Computed values

compound, case, functional, remark, result
oxygen-vacancy–fluorine complex near the interface of amorphous-HfO2-capped monolayer WS2, 1.1 Å into the amorphous HfO2 from interface 1, HSE06+D3(BJ), one site in one model; the defect moves or rebonds away from this site; a lower structure may be missing; not checked against measurements, "ΔE of passivation with a F2 molecular reference at EF = E_midgap(1L WS2), negative = exothermic -3.90 eV; passivation reaction energy (negative if exothermic) from HF, releasing 1/2 H2 (Fermi level at mid-gap of monolayer WS2) -0.99 eV"
V_O with added F near the a-HfO2/a-Al2O3 interface, 5.5 Å into the amorphous HfO2 from interface 1, HISS, one site in one model; a lower structure may be missing; includes a wider rearrangement of the stack; not checked against measurements, "passivation reaction energy at the midgap Fermi level of amorphous HfO2, chemical potential set by F2 molecules (negative if exothermic) -4.53 eV; ΔE of the reaction defect + HF → passivated defect + 1/2 H2 at EF = midgap of amorphous HfO2 (ΔE < 0 exothermic) -1.49 eV"
O vacancy with added F near the interface of HfO2/SiO2 on Si(001), "0.1 Å into the amorphous SiO2 from interface 1, the upper (001) face of Si against SiO2", r²SCAN, one site in one model; not checked against measurements, "passivation energy relative to F2 molecules (negative if exothermic) with the Fermi level at Si midgap -3.39 eV; reaction energy for passivation by HF with release of 1/2 H2 (EF at Si mid-gap, negative = exothermic) -0.58 eV"
O vacancy plus F close to the interface between orthorhombic-phase Hf0.5Zr0.5O2(100) and amorphous Al2O3, 0.0 Å into the amorphous Al2O3 from interface 1, HISS, one site in one model; a lower structure may be missing; not checked against measurements, "passivation reaction energy (negative if exothermic) exchanging atoms with F2 molecules, Fermi level at mid-gap of orthorhombic Hf0.5Zr0.5O2 -4.51 eV; passivation reaction energy (negative if exothermic) from HF, releasing 1/2 H2 (Fermi level at mid-gap of orthorhombic Hf0.5Zr0.5O2) -1.47 eV"